DFT results

## low quartz (SiO$_2$), $\mathrm{F_{i}}$–$\mathrm{F_{O}}$ pair, charge -1, spin 1/2, about C1 symmetry, nucleus: F with 1 Si at 1.67 Å, part of the defect, 2.8 Å from the atom with the most spin
HSE06 results
remark: this charge is never the stable one; in a test radical the isotropic part was over 25% off the all-electron value
isotropic ¹⁹F hyperfine coupling a: 214 MHz
axial ¹⁹F hyperfine coupling b (A∥ = a + 2b): 66.5 MHz